Computed values

Task: estimate the PBEsol result for rhombohedral ordered Sn0.5Ge0.5Te in R-3m.
Answer: mean atomic volume 28.3 Å^3/atom

Task: estimate the PBEsol+D3(BJ)-ATM result for Kr in Im-3m.
Answer: mean atomic volume 47.3 Å^3/atom

Task: estimate the AM05 result for orthorhombic Cu3ZnAl2 in Imma.
Answer: mean density of states in a window of roughly ±0.4 eV centred on EF 0.189 states/eV per atom

Q: What does PBEsol give for tetragonal ZrAgGe2 in P4/nmm?
A: The mean density of states in a window of roughly ±0.2 eV centred on EF is 0.418 states/eV per atom, the polycrystalline shear modulus in the Voigt-Reuss-Hill approximation is 68.60 GPa, the E_Hill is 173.3 GPa, the elastic stiffness c11 is 200.3 GPa, the elastic stiffness c12 is 103.4 GPa and the elastic stiffness c13 is 80.88 GPa.

Q: What does TASK give for O in P42/mnm (at 3 GPa)?
A: The net magnetization is 1.00 Bohr magnetons per atom.

Q: What does HSE06 give for orthorhombic BaCr2O5 in Pmmn (uniaxial strain ∥ [001]: +4.5%) (remark: doubtful: the result may have an error that comes from the set-up or the analysis)?
A: The highest spin magnetic moment among all atomic sites is 1.642 μB.

Task: estimate the vdW-DF-cx result for tetragonal Ru3Mo4 in I4/mmm.
Answer: mean density of states in a window of roughly ±0.2 eV centred on EF 1.261 states/eV per atom

Q: What does r2SCAN give for Sr2Cu2HfSe5 in C2/m?
A: The E_f is -1.46 eV atom⁻¹.

Task: estimate the LDA result for C5H8NO3PS in P21/c (remark: doubtful: it includes the strain energy of another functional's geometry).
Answer: E_f -0.67 eV atom⁻¹

Task: estimate the r2SCAN result for hexagonal Ti4InC2O in P-6m2.
Answer: elastic stiffness c33 341.9 GPa, elastic stiffness c44 105.2 GPa, ν_VRH 0.211, longitudinal wave speed cL in a polycrystal 7.692 km s⁻¹, vt (polycrystal) 4.657 km s⁻¹ and θD from elastic constants 661.8 K

Q: What does r2SCAN give for TaW3C2N2 in Cm (-0.8% uniaxial strain along [001])?
A: The lattice parameter a is 7.615 Å, the b-axis length is 2.923 Å, the unit-cell parameter c is 7.555 Å, the crystallographic density Dx is 15.60 g/cc, the average distance from each atom to its closest neighbor is 2.185 Å and the shortest bond length from C to its first coordination sphere is 2.174 Å.

Q: What does optB88-vdW give for SrCaPt2O6 in C2/m?
A: The calculated VBM–CBM gap is 0.99 eV.

Task: estimate the PET-OMat-S (machine-learned potential) result for hexagonal Zr6GaP2 in P-62m (+3% (0001) biaxial strain, out-of-plane dimension fixed).
Answer: elastic strain energy 30.01 meV/atom and average of the two in-plane principal stresses (tension taken as positive) 7.791 GPa

Task: estimate the evGW0@r2SCAN result for CS2 in P42/mnm (at 6 GPa).
Answer: calculated direct band gap 4.151 eV

Q: What does HSE06 give for CdPb4Se5 in I4/mmm (on the lattice of CdSn4Se5)?
A: The calculated direct band gap is 0.863 eV.

Task: estimate the HSE06 result for orthorhombic Zr3Sn3Ta2N2 in Fmmm.
Answer: mean density of states in a window of roughly ±0.2 eV centred on EF 0.400 states/eV per atom